When a slab model of the antipolar orthorhombic Pbca ZrO2 (001) surface (free-standing, 6 cation layers) (indexed to 10.1 Å × 5.3 Å × 5.1 Å, uncovered surfaces, 1 La for Zr and 1 H_i per 53 Å² of cell area, dopants in the subsurface cation layer) is calculated with r2SCAN on r2SCAN+rVV10 geometries (remark: not checked against measurements), the ΔE_sol (host + hexagonal La2O3 + H2O → doped host + monoclinic ZrO2) is -0.701 eV per La and the doping-induced change in the vacuum level difference (dopant-side surface minus opposite surface) is 0.07 eV.
When a free-standing TiO2(110) thin film (rutile, P42/mnm, 6 cation layers) (2×1 lateral cell (38 Å²), no adsorbates, 1 substitutional La at Ti sites and 1 H_i, dopants in cation layer 1 from the surface) is calculated with one-shot HSE06 on r2SCAN+rVV10 orbitals and geometries (remark: not checked against measurements), the solution energy (taking up hexagonal La2O3 and H2O and giving off rutile TiO2) is -0.047 eV per La.
We ran one-shot HSE06 on r2SCAN+rVV10 orbitals and geometries on a freestanding (010)-oriented Hf0.5Zr0.5O2 thin film 6 cation layers thick, cut from the ferroelectric orthorhombic Pca2_1 phase (polar axis c, Hf and Zr in alternate planes, 2×1 cell, bare, doped with 1 La for Hf and 1 interstitial H per 53 Å² cell, dopants in the outermost cation layer) (remark: not checked against measurements) and found that its ΔE_sol (host + hexagonal La2O3 + H2O → doped host + monoclinic HfO2) is -2.032 eV per La.
We ran r2SCAN on r2SCAN+rVV10 geometries on a free-standing (010) film of 6 cation layers cut from polar orthorhombic (Pca21) HfO2 (polar axis c, 2×1 cell, bare, doped with 2 La for Hf and 1 O vacancy per 53 Å² cell, dopants in the second cation layer at the face with the higher vacuum level before doping) (remark: not checked against measurements) and found that its La doping energy ΔE with uptake of La2O3 (hexagonal) and release of HfO2 (monoclinic) is -0.498 eV per La and its doping-induced change in the vacuum-level step (face with the higher undoped vacuum level minus face with the lower) is -0.46 eV.
When a free-standing (0001) film of 7 cation layers cut from wurtzite (P63mc) AlN (2×2 cell, with 3 × (OH⁻ added on the positive face and H⁺ added on the negative face), doped with 1 La for Al per 33 Å² cell, dopants in the middle layers) is calculated with r2SCAN on r2SCAN+rVV10 geometries (remark: not checked against measurements), the solution energy (taking up rock-salt LaN and giving off wurtzite AlN) is 3.840 eV per La.